Calculated properties

According to r2SCAN, solute Be atoms in cubic Mo3Al (Pm-3n) (chemical potentials bounded by the elemental phases or spontaneous vacancy formation, competing compounds not considered) (remark: this method missed its lab check; this route is in doubt) has an equilibrium activation energy Q for diffusion via Mo vacancies in the Mo-rich limit, measured from its lowest-energy site of 7.25 eV and an activation energy for Mo-vacancy-mediated diffusion at equilibrium under Al-rich conditions, referenced to the most stable site of 5.54 eV.

According to RPBE on r²SCAN geometries, solute K atoms in hexagonal molybdenum phosphide (P-6m2) (chemical potentials bounded by the elemental phases or spontaneous vacancy formation, competing compounds not considered) (remark: the same calculation in r2SCAN missed its lab check; this route is in doubt) has an equilibrium activation energy Q for diffusion via Mo vacancies in the Mo-rich limit, measured from its lowest-energy site of 5.36 eV and an activation energy for Mo-vacancy-mediated diffusion at equilibrium under P-rich conditions, referenced to the most stable site of 4.10 eV.